Calculated properties

compound & symmetry & system & functional & result & expt. \\
\hline
GeBi$_{2}$Te$_{4}$ & R$\bar{3}$m & - & DFT (r2SCAN) & computed energy band gap 0.73 eV & band gap = 0.18 eV \\
rammelsbergite (NiAs$_{2}$) & Pnnm & ε = +3.6% along [010], all other strain components zero & DFT (PBEsol) & min. optical phonon freq. at Γ (imag. as negative) 114.1 1/cm & - \\